Calculations on polar orthorhombic (Pca21) HfO2 with Cr on 12.5% of the cation sites and compensating vacancies on 3.12% of the O sites (stress-free, one quasi-random Hf28Cr4O62 cell) with HSE06 on r2SCAN+rVV10 geometries (remark: not checked against measurements) yield a computed electronic band gap (counting any defect levels) of 3.97 eV.
With HISS, we obtain for gallium on the silicon site near the interface of a-SiO2 on a-InGaZnO4 (0.1 Å into the amorphous SiO2 from interface 1, at a site bonded to 4 O) (remark: one site in one model; involves a charge at which the stack's own anions bond to each other; not converged with the cell's size; the same calculation in HSE06 missed its lab check) a disproportionation energy U_eff for 2 D^q → D^(q+1) + D^(q−1), q = 0 of 1.05 eV.
With harmonic transition-state theory on r2SCAN+rVV10//rev-vdW-DF2, we obtain for adsorbed Si3H8 → adsorbed SiH3SiH2SiH2 + adsorbed H on Co/Si-terminated CoSi(100) bearing 2.6 acac ligands per nm² (1.56 nm² cell, acac: acetylacetonate) (remark: the same calculation in rev-vdW-DF2 missed its lab check on clean surfaces' barriers; the slab's lower magnetic state isn't used) a log10 of the backward rate constant in site⁻¹ s⁻¹ at 300 °C and unit coverages of 6.7 and a log10 γ (reaction probability per gas-phase collision with the surface, no blocking by the layer, 300 °C) of 0.0.
Calculations on aluminum-site bismuth in Al7ScN8 (#8) (an ordered alloy, on the 2a site with 4 N neighbours at a mean 1.91 Å) with r2SCAN with HSE06 band edges (remark: spin-orbit coupling matters here, and is left out; the host's gap may be too narrow) yield a (−/2−) charge transition level above the VBM of 4.64 eV and a (−/2−) charge transition level below the CBM of 0.71 eV.